rev-vdW-DF2 gives the band of the O-H stretch of OH bonded to Hf (the lower in wavenumber of 2 such; one mode per cell) at the reacting site after the step Hf-O-H* + Ti(OMe)4 → Hf-O-Ti(OMe)3* + MeOH (earlier: HfCl4 binds at O-H and loses Cl as HCl, then H2O replaces the grafted group's Cl with OH, releasing HCl (three times)) on α-cristobalite SiO2(101) with 4.9 single silanols per nm² (1.6 nm² cell) (remark: such values missed their lab check in r2SCAN+rVV10; the product may have lower forms) a harmonic wavenumber of 3681 cm-1.